H at the fcc Cu Σ7(111) twist grain boundary, 1.16 nm² per solute atom by r²SCAN (remark: this method missed its lab check) → segregation energy from an interstitial site in bulk Cu (negative if bound) (most stable site) -0.16 eV
C solute at the CSL-matched Cu(111)‖Mo(110) interface, areal solute density 1/1.11 nm⁻², commensurate 10:8 surface cells, θ = 5.3°, ε(Mo) = 0.3%, -1.7% by RPBE (remark: not checked against measurements; an idealized interface, with no sites tried inside the Mo) → segregation energy from an interstitial site in bulk Cu (negative if bound) (most stable site) -2.03 eV